Simulation summary

With DFT (PBE), we obtain for gamma-TiCu (P4/nmm) a cell length a of 3.123 angstrom, a unit cell dimension c of 5.926 angstrom, a D_calc of 6.402 g/cm^3, a mean nearest-neighbour distance of 2.606 angstrom and a minimum interatomic distance of 2.568 angstrom. In experiments on it, a = 3.12, c = 5.92 Å (B11). In experiments on TiCu (amorphous), the density is 6.25 g/cm³.

Calculations on a neutral Sb vacancy (site 1 of 2) in a sheet of GeSb2Te4 (28-atom cell, from the pure elements) with DFT (PBEsol) yield an energy of formation of 0.90 eV.

With DFT-LDA, we obtain for a neutral phosphorus monovacancy (site 8 of 8) in AlGa4In3P8 (Pm, monoclinic) (32-atom cell, from the pure elements) (remark: doubtful: it includes the strain energy of another functional's geometry) an energy of formation of 3.03 eV.

Calculations on a neutral N interstitial in β-Ge3N4 (P63/m) (28-atom cell) with DFT (PBEsol) yield a M_tot per cell of 1 μB and a maximum site-projected spin moment of 0.212 μB.

With DFT (PBE), we obtain for the (110) surface plane of rock-salt CeS (10.1 Å film) a mean nearest-neighbour distance of 2.802 angstrom, a slab thickness between the outermost nuclei of 8.160 angstrom and a minimum interatomic distance of 2.737 angstrom.

With DFT (PBE), we obtain for the (110) surface plane of Ti2CN (P4/mmm, tetragonal) (8.6 Å film) a D(E) averaged from about 0.2 eV below to about 0.2 eV above EF of 0.270 states/eV per atom.

With PET-OMat-S (machine-learned potential), we obtain for a neutral silicon monovacancy in γ-Ta5Si3 (32-atom cell, Ta-rich) an energy of formation of 1.94 eV.

With rSCAN, we obtain for the (100) surface plane of Zn3SSe2 (Cmc2_1, orthorhombic) (17.6 Å film) an EA of 3.66 eV.